Calculated properties

AlIn3N4 (No. 8) by r2SCAN shifted to the HSE06 gap → refractive index at 589 nm for light polarized along b 2.49, index of refraction at 589 nm for light polarized 4° from the c-axis 2.58, refractive index (589 nm, nearly ⊥ bc plane) 2.65